Crystal; Space group; System; Theory; Result
Ba2 Hg1 O4 Zn1; P4/mmm, No. 123; (001) in-plane biaxial strain of +2%, no out-of-plane cell relaxation; PBE+D3; "E_strained − E_unstrained 7.957 meV per atom; average in-plane stress (tensile positive) 3.198 GPa"
Al2 As1 Ga2 Sb3; Pm, No. 6; -; MACE-MPA-0 (machine-learned potential); volume 28.3 Å³ per atom